Computed values

formula & space group & functional & remark & ballistic conductance per unit area across the (0001) plane [×10¹⁵ S/m²] & ballistic conductance per unit area across the (10-10) plane [×10¹⁵ S/m²] & ballistic conductance per unit area across the (11-20) plane [×10¹⁵ S/m²] & ballistic conductance per unit area across the (10-11) plane [×10¹⁵ S/m²] & orientation-averaged ballistic conductance per unit area [×10¹⁵ S/m²] \\
\hline
hexagonal NbRh3 & P63/mmc & r2SCAN & not checked against measurements & 0.809 & 0.739 & 0.735 & 0.862 & 0.814 \\